Calculated properties

Formula	Space group	Method	N(E) within ~0.4 eV of E_F [states/eV per atom]
Zr3Nb5C4N4	P1	HSE	0.239